First-principles data

1. Li2BiSbS4 (Pmma), m/n superlattice, m = 2, n = 2: vdW-DF-C09 ΔHf -0.86 eV per atom
2. ordered CsI0.5Br0.5 (Pmma), m/n superlattice, m = 4, n = 4: GGA-PBEsol mean interatomic distance between bromine and its 8 nearest neighbouring atoms 3.745 Å